First-principles data

RPBE on rescaled r2SCAN geometries run on elemental ruthenium (Ru) (space group P63/mmc, no. 194), B-C interstitial pair, 96-atom host supercell (remark: not checked against measurements; may not be converged with the cell's size; only an order of magnitude, with no vibrational entropy) finished: common logarithm of the equilibrium pair formation constant at 100 °C (pairs over the product of unbound solutes, each normalised per host atom, at infinite dilution) = 1.0, common logarithm of the equilibrium pair formation constant at 400 °C (pairs over the product of unbound solutes, each normalised per host atom, at infinite dilution) = 0.7
r²SCAN run on 3C-carborundum (space group F-43m, no. 216), Si interstitial, 3C polytype, charge 0, C2v symmetry, local vibrational mode: the 2nd highest of 4, mostly of atoms other than the defect's Si (remark: may lie within the host's longitudinal optical band) finished: harmonic vibrational wavenumber = 994 cm^-1, harmonic frequency with the defect's ²⁸Si replaced by ³⁰Si = 992 cm^-1
r2SCAN on r2SCAN+rVV10 geometries run on unsupported 4-cation-layer slab model of the rutile (P42/mnm) GeO2 (110) surface, 2×1 supercell, 1 × (O adsorbed as peroxide) per 36 Å² cell on each surface (remark: not checked against measurements) finished: specific surface energy (mean of both faces, relative to the crystal and free O2 at 0 K) = 1.76 J/m², formation energy from bulk rutile (P42/mnm) and free O2 molecules at 0 K = 490.5 meV per cation, chemisorption energy per O from O2 as a peroxo species on the bare film (negative when favoured) = 1.338 eV, absolute electrostatic potential energy difference between the vacuum regions on either side of the slab = 0.00 eV
ωB97M-V/SMD//B3LYP-D4 run on intermediate in the aqueous cleavage of the Ge-Ge bond of GeH(GeH3)2-GeH3 (a cluster model of germanium) by F⁻ with NH4⁺, 3 further explicit waters, etchant at 1 mol/L, its parts already together, direct path with no adduct; at this point: with the bond broken and a new group on the center finished: IAO partial charge of the central Ge = 0.57 e, q_IAO(leaving Ge) = -0.41 e, Ge-F WBO (newly formed bond) = 0.47
rev-vdW-DF2 run on CH3C(O)2CHC(CH)O on Ir(100) finished: q_Bader(ads) = -1.36 e, adsorption-induced work function change at a coverage of one adsorbate per 1.19 nm² = -0.56 eV, highest-frequency harmonic mode of the adsorbate = 3044 cm^-1
ωB97M-V/SMD//B3LYP-D4 with 12 explicit outer waters run on [Hf(C2O4)2(OH)2(H2O)]²⁻ + C2H2O4 ⇌ [Hf(C2O4)3(H2O)2]²⁻ + H2O in water, ligand, in any protonation state: oxalate (remark: not checked against measurements, and ωB97M-V/SMD's mean absolute error on binding constants is 2.5 log units) finished: decadic logarithm of Keq at 25 °C = 13.1, standard free energy of reaction (ΔG°_r, 25 °C) = -74.8 kJ mol⁻¹
rev-vdW-DF2 run on SiHI2 on Si-terminated Mo3Si(110) with 11.8 preadsorbed Si atoms per nm², 1.35 nm² of surface per periodic cell finished: q_Bader(ads) = -0.08 e, work-function difference between the surface with and without the adsorbate = 0.02 eV, highest-frequency harmonic mode of the adsorbate = 2106 cm^-1
HSE06 ΔSCF run on coherent epitaxial film of Al0.25Ga0.75N on the (0001) surface of GaN, Ga atom (bonded to 3 N at 1.88 to 1.89 Å and 1 F at 2.19 Å; bonded to the added F; 0.9 Å into the GaN from the interface at the Ga face (0001) of GaN) at an N vacancy with added F (charge +2; 1.6 Å into the GaN from the interface at the Ga face (0001) of GaN) in a stack (remark: atoms' shifts narrowly missed their lab check; one small model of the interface; the alloy is an ordered stand-in) finished: EB(Ga 2p) − ⟨EB⟩(Ga 2p inside defect-free GaN) = 1.66 eV
ωB97X-D3(BJ) run on gas-phase abstraction Ni(Me-amd)2 + CH3 → Ni(CH3NC(CH2)NCH3)(Me-amd) + CH4, Me-amd: N,N'-dimethylacetamidinate finished: molar reaction entropy ΔrS at T = 298 K and p = 1 bar = 3.6 J/(mol K), zero-point energy difference (products minus reactants) = 2.6 kJ mol⁻¹
r²SCAN run on amorphous In-Ga-Zn oxide (In:Ga:Zn = 4:1:1), O atom (bonded to 3 In; 2.99 Å from the defect) at an O vacancy with one H 3.5 Å away (charge -1; as H on metal; the missing O was bonded to 2 In and 1 Ga; the metals nearest to the vacant site are In at 1.7 Å, In at 1.8 Å, In at 2.1 Å, In at 3.0 Å and In at 3.6 Å) (remark: such values missed their lab check; a learned potential made the glass; it may ionize in a larger cell; metals trap two of the electrons, and in HSE06 such forms are almost never as stable as charge +1) finished: C_Q(¹⁷O) = 5.58 MHz, EFG tensor asymmetry = 0.50
LAK on r2SCAN geometries run on amorphous In-Ga oxide (In:Ga = 2:1), O atom (bonded to 3 In and 1 Ga; 3.64 Å from the defect) at an O vacancy holding two H (charge +2; as one H on metal and a hydroxyl; the missing O was bonded to 2 In and 2 Ga; nearest metals Ga at 1.9 Å, In at 2.2 Å, In at 2.3 Å, Ga at 3.3 Å and Ga at 3.5 Å) (remark: such values missed their lab check; a learned potential made the glass) finished: C_Q(¹⁷O) = 1.37 MHz
r2SCAN with half a core hole run on amorphous GaZnO_x (Ga/Zn = 5/1), O atom (neighbours Ga at 1.83 Å (which has 5 O), Ga at 1.84 Å (4 O), Zn at 2.01 Å (5 O)), defect-free quenched configuration #8, spectral broadening 1 eV, measured ZnO peak used as the energy calibration standard (remark: such values missed their lab check; a learned potential made the glass) finished: O K-edge onset energy (σ = 0.25 Mb) = 532.73 eV, centroid energy of the O K-edge absorption spectrum between 528 and 548 eV = 539.40 eV, X-ray absorption peak energy Ep (O K edge, 1st of 3 peaks) = 534.5 eV, O K-edge NEXAFS peak energy (2nd peak out of 3) = 538.4 eV, photon energy at the 3rd of 3 O K-edge absorption maxima = 546.2 eV
r2SCAN+rVV10 run on reconstructed hydroxylated tetragonal SrTiO3(001), SrO-terminated, with OH bridging two Sr and lattice OH, after replacing 1.7 OH per nm² by Cl, simulation cell with a 1.21 nm² cross-section parallel to the surface (remark: from a provisional projection) finished: initial-state average ICOHP of the back bonds to O left unbroken, for surface Sr that gains 1 added Cl neighbours = -0.72 eV, mean ICOHP of the intact Sr–O back bonds after modification, for surface Sr bonded to 1 added Cl = -0.73 eV
DD-PBE0 on HSE06 geometries run on monoclinic hafnium dioxide (space group P21/c, no. 14), Hf-site Si neighboring Hf-site Al, charge 0, spin 1/2, about C1 symmetry, nucleus: Hf with 7 O at 2.03 to 2.32 Å, 2.14 Å from the atom with the most spin (remark: a lower, rearranged state exists; the isotropic part lacks core polarization) finished: Hf-177 isotropic HFCC = -13.3 MHz, ¹⁷⁷Hf anisotropic hyperfine parameter b (A∥ = a + 2b) = -0.34 MHz
r²SCAN run on amorphous In-Ga-Zn oxide (In:Ga:Zn = 2:3:1), O atom (bonded to 2 In and 2 Ga; 3.58 Å from the defect) at an O vacancy (charge +2; the missing O was bonded to 2 In and 2 Ga; nearest metals Ga at 2.1 Å, In at 2.3 Å, Ga at 2.4 Å, In at 2.7 Å and Ga at 3.3 Å) (remark: such values missed their lab check; a learned potential made the glass) finished: C_Q(¹⁷O) = 1.87 MHz, EFG tensor asymmetry = 0.55
rev-vdW-DF2 run on dissociation of adsorbed CH2OH into adsorbed CHOH and H on Si/Ti-terminated C54 TiSi2(131) (a < b < c setting) (remark: this method missed its lab check) finished: activation barrier relative to the adsorbed reactant = 0.90 eV
LAK on r2SCAN geometries run on amorphous InGaO_x (In/Ga = 1/1), O atom (bonded to 3 Ga; 3.41 Å from the defect) at interstitial H (charge -1; as a hydroxyl; nearest metals Ga at 2.3 Å, Ga at 2.6 Å, In at 2.6 Å, Ga at 2.7 Å and In at 2.7 Å) (remark: such values missed their lab check; a learned potential made the glass; metals trap two of the electrons, and in HSE06 such forms are almost never as stable as charge +1; includes a lasting rearrangement of the glass) finished: C_Q(¹⁷O) = 5.01 MHz
PBEsol on rescaled r2SCAN geometries run on NbAl3 (space group I4/mmm), S trapped at a vacancy of Nb, S next to 8 Al, including the vacancy's formation, S taken from H2S with release of H2, removed Nb referred to the pure element (remark: not checked against measurements) finished: dissolution energy neglecting zero-point vibrations = 2.08 eV, heat of solution with the ZPE correction calculated in r2SCAN = 2.00 eV
PBE0-D3(BJ)//ωB97X-D3(BJ) run on gas-phase reaction WOCl4 + CH3CH(CH3)OH → WO(CH3CH(CH3)O)Cl3 + HCl (remark: the same calculation in ωB97M-V missed its lab check on activation energies) finished: enthalpy barrier at 298 K with respect to the free reactants on the singlet potential energy surface = -15.7 kJ mol⁻¹
B3LYP-D4/C-PCM run on first-formed intermediate in the aqueous reaction of OH⁻ with the SiO2 model cluster SiF3-OSiH3 that breaks the silicon–oxygen bond, 6 further explicit waters, etchant at 1 mol/L, associative path; at this point: adduct finished: Si-O bond distance (bond to the leaving group) = 1.675 Å
HSE06 on r2SCAN geometries run on amorphous In-Ga oxide (In:Ga = 1:5), Ga atom (bonded to 4 O; 3.02 Å from the defect) at an O vacancy (charge 0; the missing O was bonded to 1 In and 2 Ga; nearest metals In at 1.8 Å, Ga at 1.8 Å, Ga at 3.0 Å, Ga at 3.1 Å and Ga at 3.5 Å) (remark: such values missed their lab check; a learned potential made the glass) finished: gallium-71 quadrupolar coupling C_Q = 26.0 MHz
r²SCAN run on In-Ga-Zn oxide (amorphous, 3:2:1 metal atomic ratio), Ga atom (neighbours O at 1.84, 1.86, 1.93, 2.08 and 2.09 Å; nearest metal Ga at 2.99 Å), defect-free, melt-quenched sample 8 (remark: not checked against measurements; a learned potential made the glass) finished: Ga 1s XPS binding energy shift (initial-state approximation) referenced to the mean of all Ga sites in the defect-free film = -0.08 eV
r2SCAN on PBEsol geometries run on Rh (space group Fm-3m), randomly placed I atoms on Rh sites, 2.9 per 100 lattice sites finished: estimated relative weight of Rh states in the Fermi-level PDOS = 99 %, estimated relative weight of I states in the Fermi-level PDOS = 1 %
r2SCAN on HSE06 geometries run on w-aluminium nitride, Al-site Sr, charge +1, spin 1, about Cs symmetry, nucleus: N with 4 Al at 1.86 to 1.91 Å, 2.77 Å from the atom with the most spin, mean of 2 alike finished: ¹⁴N nuclear quadrupole coupling constant = -0.09 MHz, ∫(ρ↑ − ρ↓) dV over the atom's Voronoi cell = 0.063 electrons
HSE06 run on β-gallia, Ga-site Be, 4-coordinate Ga site, mean Ga–O bond length 1.84 Å, spin-only moments 2 μB (charge +1) and 1 μB (charge 0) (remark: the same atoms are lower as another defect) finished: configuration coordinate displacement ΔQ for the +1/0 transition = 2.53 amu^½ Å, max. atomic displacement, +1/0 = 0.25 Å
transition-state theory on r2SCAN+rVV10 run on Co monomer on Cu(111) with a quarter of the first-layer atoms replaced by Ni (remark: not checked against measurements; the added element's arrangement is assumed) finished: Γ_hop per path in the easiest direction at 25 °C = 1.2e+07 s⁻¹, Γ_hop per path in the easiest direction at 100 °C = 1.4e+08 s⁻¹, Γ_hop per path in the easiest direction at 250 °C = 2.2e+09 s⁻¹, Γ_hop per path in the easiest direction at 400 °C = 1e+10 s⁻¹
HSE06 ΔSCF on r2SCAN geometries run on monoclinic ZrO2 (space group P21/c), Cl on O's site, charge +3, on the O site with 3 Zr at 2.05 to 2.16 Å, atom: Zr with 6 O at 2.00 to 2.30 Å and 1 Cl at 2.50 Å, 2.4 Å from the defect (remark: such values missed their lab check, which had only other elements; metastable, as the same atoms form a lower defect) finished: Zr 3d binding energy shift with respect to the pristine bulk = 0.79 eV
rev-vdW-DF2 run on hydroxylated hexagonal La2O3(0001), with 10.0 OH per nm², band of the symmetric Hf-O stretch of O bonded to Hf and three La (mixed with the La-O stretch of O bonded to Hf and three La; one mode per cell) at the reacting site after the step O-H* + O-HfCl3* → (O)2HfCl2* + HCl (earlier: HfCl4 binds at O-H and loses Cl as HCl), 1.2 nm² cell (remark: such values missed their lab check in r2SCAN+rVV10; one of several forms of this termination; the product may have lower forms) finished: ω_harm = 655 cm^-1
ωB97M-V/SMD//B3LYP-D4 run on the aqueous cleavage of the Si-N bond of Si(NH2)(OH)2-NH2 (a cluster model of silicon nitride) by HF with H3PO4, 3 further explicit waters, etchant at 1 mol/L, its parts already together, associative path (remark: this method missed its lab check; the change with temperature is unreliable; ωB97M-V's Si-N barriers are far below those from measured etch rates) finished: ΔG‡ at 80 °C (maximum rise in G from the reactants or any prior minimum) = 61.9 kJ mol⁻¹, per-bond log10 TST rate (rate in s⁻¹) for 1 M preassociated etchant at T = 80 °C = 3.7, ΔG‡ at 160 °C (maximum rise in G from the reactants or any prior minimum) = 60.9 kJ mol⁻¹, per-bond log10 TST rate (rate in s⁻¹) for 1 M preassociated etchant at T = 160 °C = 5.6
r²SCAN run on In-Ga-Zn oxide (amorphous, 2:1:1 metal atomic ratio), Ga atom (bonded to 4 O; 3.97 Å from the defect) at interstitial H (charge +1; as a hydroxyl; nearest metals Ga at 2.3 Å, In at 2.6 Å, In at 2.8 Å, Ga at 3.1 Å and In at 3.2 Å) (remark: not checked against measurements; a learned potential made the glass; includes a lasting rearrangement of the glass; without the cell's charged background, about 0.2 eV higher per unit of positive charge; with the core hole its sign may differ) finished: Ga 1s XPS binding energy shift (initial-state approximation) referenced to the mean of all Ga sites in the defect-free film = 0.01 eV, initial-state ΔBE(Ga 1s) vs. the same atom without the defect = -0.04 eV
LAK with a full core hole on r2SCAN geometries run on amorphous InZnO_x (In/Zn = 1/2), O atom (neighbours Zn at 1.98 Å (which has 4 O), Zn at 1.99 Å (4 O), Zn at 2.00 Å (4 O), In at 2.08 Å (5 O); 2.38 Å from the defect) at an O vacancy (charge +2; the missing O was bonded to 2 In and 2 Zn; nearest metals In at 2.4 Å, Zn at 2.5 Å, Zn at 2.7 Å, In at 2.8 Å and Zn at 2.9 Å) (remark: such values missed their lab check; a learned potential made the glass; includes a lasting rearrangement of the glass) finished: O K-edge NEXAFS onset shift referenced to the same atom without the defect = -0.35 eV, O K-edge absorption centroid shift relative to the same atom without the defect = 0.03 eV
DD-PBE0 on HSE06 geometries run on h-boron nitride, N-site C neighboring B-site C, at the measured lattice, charge -1, spin 1/2, about C2v symmetry, nucleus: B with 3 N at 1.44 to 1.46 Å, 2.49 Å from the atom with the most spin, mean of 2 alike finished: isotropic ¹¹B hyperfine coupling constant = 2.60 MHz, ¹¹B anisotropic hyperfine constant b (A∥ = a + 2b) = 1.74 MHz, ¹¹B quadrupolar coupling constant CQ = 3.41 MHz, ∫(ρ↑ − ρ↓) dV over the atom's Voronoi cell = 0.031 electrons